Calculated properties

[r²SCAN] IrNiTb2 (P2_1/m, no. 11) (remark: 4f moments left out): net magnetization = 0.00 Bohr magnetons per atom
[r²SCAN+U+rVV10] CoO8P2Sb (P-1, no. 2) (remark: the magnetic order is undecided): net magnetization = 0.12 Bohr magnetons per atom
[r²SCAN+rVV10] S6SiSn4 (Cc, no. 9): net magnetization = 0.00 Bohr magnetons per atom
[r²SCAN+rVV10] Bi4MgTe7 (P-3m1, no. 164): net magnetization = 0.00 Bohr magnetons per atom